Calculated properties

Q: What does hybrid DFT (HSE06) give for the Zr-Si pair (Zr_Hf–Si_Hf) in ferroelectric orthorhombic HfO2 (charge -1, spin 1/2, about C1 symmetry, nucleus: O with 1 Zr at 2.08 Å and 2 Hf at 2.08 to 2.19 Å, 2.56 Å from the atom with the most spin) (remark: the electron may be partly the host's own)?
A: The isotropic ¹⁷O hyperfine coupling a is -25.0 MHz, the axial ¹⁷O hyperfine coupling b (A∥ = a + 2b) is -3.45 MHz, the quadrupole coupling eQVzz/h of ¹⁷O is 1.48 MHz, the field-gradient asymmetry η is 0.81, the net spin on the atom (in its Voronoi cell) is 0.035 electrons and the net s spin on the atom (in its PAW sphere) is 0.003 electrons.